DFT results

Ag3N5O6(100) (No. 36), outermost layer AgN3, subsurface O, from the bulk band edges / DFT-r2SCAN / electron affinity: 3.37 eV
C<sub>12</sub>H<sub>12</sub>Br<sub>3</sub>N<sub>2</sub>Sb(001) surface (P-1, no. 2), outermost layer Br, subsurface 2 H, from the bulk band edges / r2SCAN+rVV10 / electron affinity: 2.99 eV
Ca<sub>4</sub>P<sub>2</sub>Te(110) surface (I-42d, no. 122), outermost layer half a layer of Ca, subsurface P, Ca, Te, Ca, P, 2 Ca and P, from the bulk band edges / r2SCAN+rVV10 / electron affinity: 1.24 eV
K<sub>4</sub>Mo<sub>2</sub>O<sub>6</sub>S<sub>2</sub>·3H<sub>2</sub>O(10-1) surface (C2/c, no. 15), outermost layer half a layer of O, subsurface half a layer of H, half a layer of O, O, H, half a layer of H, MoO, H, half a layer of O and K, from the bulk band edges / DFT-r2SCAN / electron affinity: 3.81 eV
As2Se2S (R-3m), (10-14) surface, ending in As over Se, from the bulk band edges / DFT-HSE06 / electron affinity: 4.32 eV
hafnium zirconium oxide (HfZrO<sub>4</sub>) (I4<sub>1</sub>/a, no. 88), (001) slab, outermost layer 2 O, subsurface HfZr, from the bulk band edges / DFT-r2SCAN / electron affinity: 3.39 eV
ZnPt(CN)4 (P42/mcm), (100) surface, ending in half a plane of Zn over 2 N, from the bulk band edges / DFT-HSE06 / electron affinity: 3.02 eV
CsH<sub>3</sub>P<sub>2</sub>O<sub>6</sub>(010) surface (P-1, no. 2), outermost layer H (out of CsH), subsurface half a layer of H<sub>2</sub>O<sub>2</sub> and O, from the bulk band edges / DFT-r2SCAN / electron affinity: 1.30 eV
NbP<sub>2</sub>S<sub>8</sub>(101) surface (P-4n2, no. 118), outermost layer half a layer of S, subsurface P, from the bulk band edges / DFT-HSE06 / electron affinity: 3.73 eV
lanthanum titanium oxide (La<sub>2</sub>Ti<sub>3</sub>O<sub>9</sub>) (C2/m, no. 12), (11-1) slab, outermost layer half a layer of O, subsurface LaTi<sub>2</sub>O<sub>2</sub>, 4 O and La<sub>2</sub>Ti<sub>2</sub>O<sub>2</sub>, from the bulk band edges / DFT-HSE06 / electron affinity: 4.03 eV
barium magnesium nickel fluoride (BaMgNiF<sub>6</sub>) (P-31c, no. 163), (10-10) slab, outermost layer half a layer of Ba<sub>2</sub>F<sub>4</sub>, subsurface MgNi, from the bulk band edges / DFT-HSE06 / electron affinity: 0.94 eV
SnGe<sub>3</sub>O<sub>8</sub>(001) surface (Immm, no. 71), outermost layer 2 O, subsurface SnGe<sub>3</sub>O<sub>4</sub>, from the bulk band edges / DFT-r2SCAN / electron affinity: 5.86 eV